With PW91, we obtain for hexagonal Tl (P63/mmc) ((0001) in-plane biaxial strain of +1%) a theoretical band gap of 0.00 eV. In experiments on unstrained Tl (P63/mmc), the band gap is 0 eV (a metal, no gap). With DFT (PBE), we obtain for rhombohedral MgCdZn2O4 (R3m) ((0001) in-plane biaxial strain of -0.75%) a theoretical band gap of 0.52 eV. With DFT (PBE), we obtain for tetragonal BaTi2Sb2S (P4/mmm) (+1.6% strain applied along the [001] axis) a theoretical band gap of 0.00 eV. Calculations on orthorhombic In2GaP3 (Imm2) (-0.8% strain applied along the [001] axis) with PET-OMat-S (machine-learned potential) (remark: without LO-TO splitting) yield a highest zone-center phonon of 349 cm⁻¹. With DFT (PBE), we obtain for tetragonal HfZrO4 (I41/a) ((001) in-plane biaxial strain of +1%) a theoretical band gap of 4.14 eV. Calculations on tetragonal In2GaAlSb4 (P-4m2) with PET-OMat-S+D3(BJ) (machine-learned potential) yield a shear modulus (Hill average) of 21.25 GPa, a Young's modulus (Hill average) of 55.09 GPa, an elastic constant C11 of 78.42 GPa, an elastic constant C12 of 20.93 GPa, an elastic constant C13 of 36.10 GPa and an elastic constant C33 of 62.08 GPa. Calculations on tetragonal ZrTiS4 (P-4m2) with MACE-MPA-0 (machine-learned potential) yield a volume of 19.2 Å³ per atom. Calculations on sarcopside-type Ni3P2O8 (under 6 GPa) with DFT (PBEsol) yield a largest spin moment on one atom of 1.604 μB. With MACE-MPA-0+D3(BJ) (machine-learned potential), we obtain for hexagonal GeC (P63/mmc) (under 0.5 GPa) (remark: without LO-TO splitting) a highest zone-center phonon of 744 cm⁻¹. With DFT (PBE), we obtain for zircon LuVO4 (remark: doubtful: it includes the strain energy of another functional's geometry) a formation energy of -2.91 eV per atom. Calculations on orthorhombic SiMoN2Cl4 (Amm2) with GLLB-SC yield a hole mass (harmonic mean over directions) of 1.672 m_e. Calculations on a sheet of WMoS4 (-0.75% uniaxial strain in its plane, at right angles to a shortest lattice vector) with hybrid DFT (HSE06) yield an ionization energy of 6.27 eV.